Simulation summary

- Al,Y-codoped polar orthorhombic (Pca2_1) Hf0.5Zr0.5O2 with Al on 6.25% and Y on 6.25% of the cation sites and compensating vacancies on 3.12% of the O sites, stress-free, single Hf14Zr14Al2Y2O62 special quasirandom structure, lowest-barrier path found without constraints for polarization reversal in 32 formula units: HSE06 on r²SCAN+rVV10 geometries (remark: not checked against measurements) polarization switching barrier 58.6 meV per formula unit